DFT results

| formula | system | theory | remark | result |
|---|---|---|---|---|
| Si_Al–C_N pair at the 180° (21$\bar{3}$0) domain wall in wurtzite AlN | an IDB* with a kink every 2½ cells, whose step moves those kinks, charge 0, defect at (0.333, 0.667, 0) and (0.333, 0.667, -0.5) of the non-polar parent's cell, one defect per 82 Å² of wall | LDA on r2SCAN+rVV10 geometries | not checked against measurements | easier-direction activation barrier for a domain-wall step across the defect 0.440 eV; energy barrier for the domain wall to step through the defect in the harder direction 1.120 eV; overall migration barrier of the domain wall past the defect in the easier direction 1.148 eV; overall activation energy for the domain wall to cross the defect, harder direction 1.931 eV; domain-wall motion barrier without the defect, for the same wall area 0.976 eV |
| free-standing (0001)-cut membrane of corundum-structured Al$_2$O$_3$ (R$\bar{3}$c) comprising 8 cationic layers | indexed on a 4.8 × 4.8 × 13.0 Å cell, with 2 HF taken up on each face per 20 Å² cell | r2SCAN+rVV10 | not checked against measurements; sensitive to the arrangement of H | average bond distance in metal layer 1 counting from the face with the higher vacuum energy 1.830 angstrom; average bond distance in metal layer 2 counting from the face with the higher vacuum energy 1.900 angstrom; average bond distance in metal layer 3 counting from the face with the higher vacuum energy 1.899 angstrom; average bond distance in metal layer 4 counting from the face with the higher vacuum energy 1.898 angstrom; average bond distance in metal layer 5 counting from the face with the higher vacuum energy 1.898 angstrom; average bond distance in metal layer 6 counting from the face with the higher vacuum energy 1.899 angstrom |
| gas-phase dissociative electron attachment e⁻ + TiCl3(OEt) → TiCl3 + OEt⁻ | - | PBE0-D3(BJ)//ωB97X-D3(BJ) | not checked against measurements | 0 K thermochemical limit for the reaction 2.43 eV |
| polar orthorhombic (Pca21) HfO2 with Ta on 3.12% of the cation sites and N on 1.56% of the anion sites | stress-free, one quasi-random Hf31TaO63N cell, single domain, axis 1 the long one and 3 along the polarization as counted from fluorite | HSE06 | not checked against measurements | e$_{33}$ -1.28 C/m2; e$_{31}$ -2.01 C/m2; e$_{32}$ -1.47 C/m2; e$_{15}$ -0.34 C/m2; e$_{24}$ 0.57 C/m2 |